Calculated properties

| Crystal | Symmetry | Case | Theory | Mean distance to the nearest neighbour [Å] | Distance between the film's outermost nuclei [Å] | Shortest distance between two atoms [Å] |
|---|---|---|---|---|---|---|
| Mg2PtPd3 | Cmmm | (100) surface, 4.0 Å film | r2SCAN | 2.690 | 2.470 | 2.678 |
| HfRuCoAl | F-43m | (110) surface, 4.3 Å film | r2SCAN | 2.501 | 2.327 | 2.468 |
| Cs₂K₂OsO₄(010) surface | C2/m, #12 | 12.8 Å slab | HSE06 | 2.250 | 11.96 | 1.828 |
| YScPd₂(110) surface | P4/mmm, #123 | 9.5 Å slab | r2SCAN | 2.781 | 7.455 | 2.697 |